First-principles data

## Na<sub>2</sub>PtO<sub>2</sub> in P-3m1, in the unit cell of Na<sub>2</sub>NiO<sub>2</sub>
PBEsol results
remark: without LO-TO splitting
highest zone-center phonon: 461 cm⁻¹